compound  space group  case  method  result
Sc2Ti4O9  Cc  -  r2SCAN+U  √⟨u²⟩ per Cartesian component for Sc at 298 K 0.065 angstrom; √⟨u²⟩ per Cartesian component for Ti at 298 K 0.064 angstrom; √⟨u²⟩ per Cartesian component for O at 298 K 0.073 angstrom
MgCu2SiS4  I-42m  temperature: 600 K  r2SCAN  frequency at which the normalised accumulated lattice thermal conductivity for 100 nm crystallites reaches 50% 51 cm-1; frequency at which the normalised accumulated lattice thermal conductivity for 100 nm crystallites reaches 90% 153 cm-1
YGd7O12  I2_12_12_1  -  r2SCAN  E above hull 1 meV atom⁻¹; atomization energy per atom 7.06 eV atom⁻¹; D_calc 7.33 g/cm3
Fe2GeS4  Pnma  at 300 K  r2SCAN  phonon thermal conductivity 2.3 W/(m K); phonon thermal conductivity of the isotopically pure crystal 2.4 W/(m K); lattice thermal conductivity at a grain size of 100 nm 1.8 W/(m K); phonon thermal diffusivity Dph 1.2 mm²/s; CV/V 2.01 MJ/(m³ K); heat-capacity-weighted mean anharmonic linewidth relative to frequency (%) 2.8
Ti2CoSr3O9  P-3m1  -  r2SCAN+U  √⟨u²⟩ per Cartesian component for Sr at 0 K 0.039 angstrom; √⟨u²⟩ per Cartesian component for Co at 0 K 0.032 angstrom; √⟨u²⟩ per Cartesian component for Ti at 0 K 0.038 angstrom; √⟨u²⟩ per Cartesian component for O at 0 K 0.058 angstrom
YBO2Te  Cmc2_1  temperature: 300 K  r2SCAN  frequency at which the normalised accumulated lattice thermal conductivity for 100 nm crystallites reaches 50% 77 cm-1; frequency at which the normalised accumulated lattice thermal conductivity for 100 nm crystallites reaches 90% 632 cm-1
spinel MgGa2O4  Fd-3m  -  r2SCAN  formation energy per atom -2.4 eV atom⁻¹
Fe2ScSnO6  P1  -  r2SCAN+U and HSE06  electronic dielectric constant 4.59; vibrational part of the static dielectric constant 11.2; refraction index 2.14; refractive index anisotropy (Δn) 0.067; below-gap reflectance 0.132; electronic dipole polarizability 14.7 Å³ per formula unit